Simulation summary

crystal  theory  remark  barrier to titanium migration by an interstitial or interstitialcy mechanism along [11-2-2] [eV]
Ti diffusing along the (11-23)[1-100] STGB of hcp Ru  DFT-PBEsol  the same calculation in r2SCAN missed its lab check; may depend on the cell's width  0.95